## amorphous InGaZnO4 of low density (4.75 g/cm³), In atom (bonded to 5 O at 2.03 to 2.32 Å), defect-free, quenched sample 4
r²SCAN results
remark: such values missed their lab check, which had only other elements; a learned potential made the glass
C_Q (e²qQ/h) of ¹¹⁵In: 286 MHz
electric field gradient asymmetry parameter: 0.61